{"formula": "Hg2Al2Te5", "sg": "C2", "xc": "r2SCAN+rVV10", "calculated band gap [eV]": 1.41}